DFT results

* Zr<sub>3</sub>Pt<sub>2</sub>CuAl<sub>3</sub> in P-62m: r2SCAN N(E<sub>F</sub>) including spin-orbit coupling 0.51 per eV per atom, E<sub>coh</sub> (SOC) 5.53 eV/atom
* BaCu<sub>2</sub>SnSe<sub>3</sub>S in P1: r2SCAN+rVV10 shifted to the HSE06 gap calculated onset–gap separation (E<sub>onset</sub> − E<sub>gap</sub>) 0.04 eV, direct absorption edge (α = 10 μm⁻¹) 2.36 eV, coefficient of direct absorption for 589 nm light 4.5 per μm, ideal solar cell efficiency η (thickness L = 0.5 μm, direct absorption) 26.1 %
* scheelite-type AgTcO<sub>4</sub> in I4<sub>1</sub>/a: r2SCAN silver electric field gradient (V<sub>zz</sub>) -2.01 ×10²¹ V/m², asymmetry parameter of the electric field gradient at Ag 0.00, technetium electric field gradient (V<sub>zz</sub>) 2.64 ×10²¹ V/m², asymmetry parameter of the electric field gradient at Tc 0.00, modulus of the technetium nuclear quadrupole coupling e²Qq/h 8.25 MHz, highest-frequency Tc NQR line 1.37 MHz
* NaZnSc(SO4)3 in R3c: r2SCAN electron DOS effective mass 16 m_e, conduction-band effective DOS at 300 K 1.6e+21 cm⁻³, ΔE to next CB 0.00 eV, hole effective mass m<sub>h</sub>* 2.9 m_e, m*<sub>DOS</sub>,h 3.3 m_e, hole effective density of states (Nv) at 300 K 1.5e+20 cm⁻³
* BaPd<sub>2</sub>Au in R-3m: r2SCAN L* 77, a* (CIELAB colour) 1, CIELAB b* 1, CIELAB chroma 2
* InGaSn in I4mm: r2SCAN In 5s partial density of states at the Fermi level per eV per In atom 0.12, In 5p partial density of states at the Fermi level per eV per In atom 0.25, Ga 4s partial density of states at the Fermi level per eV per Ga atom 0.10, Ga 4p partial density of states at the Fermi level per eV per Ga atom 0.27, Sn 5s partial density of states at the Fermi level per eV per Sn atom 0.078, Sn 5p partial density of states at the Fermi level per eV per Sn atom 0.38
* RbSeO<sub>3</sub>F in Pnma: r2SCAN per-atom electron population of the occupied Rb(4p) states 6.0, occupied Rb 4p band centre relative to the VBM -7.55 eV, per-atom electron population of the occupied Se(4p) states 1.5, occupied Se 4p band centre relative to the VBM -4.90 eV, per-atom electron population of the occupied O(2p) states 4.8, occupied O 2p band centre relative to the VBM -1.67 eV
* TiRh<sub>2</sub>Zn in P4/mmm: r2SCAN bulk elastic modulus 205 GPa
* CaZn in Pnma: r2SCAN absorption cross section per particle volume (C<sub>abs</sub>/V) for a small sphere immersed in water, 400 to 700 nm 49 μm²/μm³, absorption cross section per particle volume (C<sub>abs</sub>/V) for a small sphere immersed in water, 700 to 1350 nm 4.0 μm²/μm³
* 6R-TaS<sub>2</sub> in R3m: HSE06 calculated electronic band gap 0.00 eV
* Ti<sub>8</sub>PtAu<sub>3</sub> in P4/mmm: r2SCAN real part of the dielectric function at 633 nm -2.5, dielectric loss factor ε″ at 633 nm wavelength 26
* Mg<sub>2</sub>Ir<sub>2</sub>Ga<sub>3</sub> in C2/m: r2SCAN N(E<sub>F</sub>) including spin-orbit coupling 0.34 per eV per atom
* Rb<sub>2</sub>Er<sub>2</sub>HfTe<sub>6</sub> in C2/m: r2SCAN+rVV10 shifted to the HSE06 gap (remark: 4f levels left out) calculated onset–gap separation (E<sub>onset</sub> − E<sub>gap</sub>) 0.71 eV, direct absorption edge (α = 10 μm⁻¹) 2.31 eV, coefficient of direct absorption for 589 nm light 0.72 per μm, ideal solar cell efficiency η (thickness L = 0.5 μm, direct absorption) 12.7 %
* BaCa<sub>2</sub>Se<sub>3</sub> in P-3m1: r2SCAN+rVV10 ⟨q<sub>Bader</sub>⟩(Ba) 1.40 e, ⟨q<sub>Bader</sub>⟩(Ca) 1.51 e, ⟨q<sub>Bader</sub>⟩(Se) -1.48 e
* Rh<sub>2</sub>AuIn<sub>2</sub> in P4/mbm: r2SCAN absorption cross section per particle volume (C<sub>abs</sub>/V) for a small sphere immersed in water, 400 to 700 nm 21 μm²/μm³, absorption cross section per particle volume (C<sub>abs</sub>/V) for a small sphere immersed in water, 700 to 1350 nm 6.2 μm²/μm³
* Ca<sub>4</sub>AlP in P2/c: r2SCAN shear modulus 15.9 GPa, Young's modulus 40.0 GPa, Poisson's ratio 0.26, calculated density 1.80 g cm⁻³, bulk modulus −V(∂P/∂V) 26.5 GPa, universal anisotropy 0.38